Crystal & System & Method & Remark & Harmonic wavenumber (intensity-weighted mean) [cm-1] \\
\hline
α-cristobalite SiO2(101) with 4.9 single silanols per nm² & band of the skeletal bend at CH bonded to two C and O (mixed with the skeletal bend at Hf bonded to five O; rock of CH3 bonded to C; the higher in wavenumber of 2 such; 4 modes per cell) at the reacting site after the step O-H* + Hf(OiPr)4 → O-Hf(OiPr)3* + iPrOH, 1.6 nm² cell & rev-vdW-DF2 & such values missed their lab check in r2SCAN+rVV10; the product may have lower forms & 451 \\